Calculated properties

Q: What does r²SCAN give for TaN (P-62m) (ε-phase structure, in shear on (11-20) along [0001], other stresses relaxed)?
A: The volume change (at 19.2% shear strain) is 3.1 % and the volume change (at 21% shear strain) is 3.8 %.

Task: estimate the r²SCAN result for an ordered alloy with Ag on 1 of 16 Ru sites in Ru (P63/mmc) (neutral Ru15Ag cell of symmetry P-6m2, in tension along [0001], other stresses relaxed) (remark: run without spin, though a magnetic state lies lower at the highest stress).
Answer: volume change (at 1% tensile strain) 0.5 %, volume change (at 2.5% tensile strain) 1.3 %, volume change (at 5% tensile strain) 2.8 %, volume change (at 7.5% tensile strain) 4.3 %, volume change (at 8.8% tensile strain) 5.1 % and volume change (at 10% tensile strain) 5.8 %